* alpha-cristobalite SiO2 (101) surface carrying 4.9 × 10¹⁴ single silanols/cm², band of the Si-O stretch of O bonded to Mo and Si (mixed with the Mo-O stretch of O bonded to Mo and Si; one mode per cell) at the reacting site after the step O-MoCl4* + BEt3 → O-MoEtCl3* + BEt2Cl (earlier: MoCl5 binds at O-H and loses Cl as HCl), cell covering 1.6 square nanometres: r2SCAN+rVV10 (remark: such values missed their lab check in r2SCAN+rVV10; the product may have lower forms) harmonic wavenumber 1002 cm-1, harmonic wavenumber with D in place of H 1006 cm-1
* β-Si3N4(0001) (NH2: 6.0 nm⁻², NH: 6.0 nm⁻²), band of the Si-Cl stretch of Cl bonded to Si (one mode per cell) at the reacting site after the step N-H* + SiMe3Cl → N-SiMe2Cl* + CH4, cell covering 1.5 square nanometres: DFT (PBEsol) (remark: such values missed their lab check in r2SCAN+rVV10; the product may have lower forms; less sure, as it couples to atoms that were held) harmonic wavenumber 445 cm-1